DFT results

crystal & symmetry & system & functional & remark & result \\
\hline
cubic BiAuCa (110) & - & 4.8 Å film & HSE06 & doubtful: it includes the strain energy of another functional's geometry & surface energy 0.63 J/m2 \\
Ga4CuPt (101) & No. 123 & 13.5 Å film & HISS+SOC & - & work function 4.35 eV \\
MnP-type WP & No. 62 & Cd_W, 1 in 16 & r²SCAN & - & density of states within about 0.4 eV of the Fermi level 0.438 states/eV per atom \\
InAuSc (11-20) & No. 187 & 7.0 Å film & GGA-PBEsol & - & density of states within about 0.2 eV of the Fermi level 0.842 states/eV per atom \\
AlZnTi2 (110) & No. 123 & 5.9 Å film & GGA-PBEsol & - & work function 3.92 eV \\
Hf2Ti5C2N5 & No. 12 & neutral V_Hf, 42-atom cell, from the pure elements & r²SCAN & - & formation energy 4.28 eV \\
Co4Fe3 & No. 166 & - & GGA-PBEsol & - & lattice constant a 3.951 Å; lattice constant c 16.94 Å \\
Ni2SrGe & No. 166 & - & PET-OMat-S (machine-learned potential) & - & lowest optical phonon at the zone centre (negative if imaginary) 72.39 cm⁻¹ \\
AlAuSr2 & No. 160 & - & r2SCAN+SOC & - & density of states within about 0.4 eV of the Fermi level 0.773 states/eV per atom \\
ScHf2La6 & No. 71 & - & GGA-PBEsol & - & volume 29.1 Å³/atom \\
VSn2 & - & (0001) film, about 7 Å thick & r²SCAN & doubtful & work function 4.25 eV \\
Al6MoTi & No. 123 & neutral Al_Mo, 32-atom cell, from the pure elements & r2SCAN-L & doubtful: it includes the strain energy of another functional's geometry & formation energy 1.99 eV \\